Simulation summary

Calculations on an As vacancy defect next to a Si substitutional on As in zincblende gallium(III) arsenide (defect charge -1, electron spin 1/2, point symmetry ~C1) with DFT-HSE06 (remark: this charge is never the stable one) yield a summed spin population Σρ(As) of 0.33 electrons, a summed spin population Σρ(Ga) of 0.67 electrons and a summed spin population Σρ(Si) of 0.00 electrons.